DFT results

compound & system & functional & remark & result \\
\hline
Si(CH$_{3}$)$_{2}$(OC(CH$_{3}$)(CHC(CH$_{3}$)(O)))* → Si(CH$_{3}$)(OC(CH$_{3}$)(CHC(CH$_{3}$)(O)))* + CH$_{3}$* on the Pt(111) surface & - & rev-vdW-DF2 & not checked against measurements & reaction energy relative to isolated adsorbed species, without coadsorbate interactions -0.55 eV \\
hydroxylated monoclinic HfO2(-111), with 2.3 terminal OH, 2.3 bridging OH and 2.3 H2O per nm² & reaction O-H* + ZnEt2 → O-ZnEt* + C2H6 (first ligand exchange), 1.31 nm² cell & RPBE//r2SCAN+rVV10 & not checked against measurements; other bonds change too & energy change on going from the separated reactants to the separated products -0.24 eV; pre-desorption reaction energy, from separated reactants to adsorbed products 0.04 eV; product desorption energy -0.28 eV \\
reaction Al(N(CH3)2)I* → Al(N(CH3)2)* + I* on Al/Cu-terminated η2-CuAl(001) (axes b < c < a) & - & rev-vdW-DF2 & this method puts whole depositions too far uphill & reaction energy relative to isolated adsorbed species, without coadsorbate interactions 0.10 eV \\
amorphous Ga2O3 & reaction Ga-O + H2 → Ga-H + H-O of one molecule with one Ga-O bond, mean over 3 typical bonds & r2SCAN on r2SCAN+rVV10 geometries & the same calculation in r2SCAN+rVV10 missed its lab check on reaction energies; a learned potential made the glass; the search is unsure in glasses with a metal; reducing the cations instead may be far more favourable; at some sites the attacked bond doesn't fully break & reaction energy ΔE referenced to the isolated molecule and the bare glass, negative if favorable 1.17 eV \\